Computed values

r2SCAN+U gives MnNb2O6 [P42/mnm] a net magnetization of 0.0 μB/atom. r²SCAN gives ZrTa4N6 (zirconium tantalum nitride) [P6322, No. 182] a compression modulus of 293 GPa.